DFT results

Within r2SCAN+rVV10//rev-vdW-DF2, the reaction Ru(C2H5)Cp(CO)2* → Ru(cyclo[CCHCHCHCH])(C2H5)(CO)2* + H* on Ru(10-15) precovered with 8.9 NH per nm² (supercell area of 1.69 nm²) (remark: the same calculation in rev-vdW-DF2 missed its lab check on clean surfaces' barriers; it binds differently on the clean surface) is found to have a difference in gas-referenced transition-state energy between the covered and clean surfaces (covered − clean) of 2.73 eV.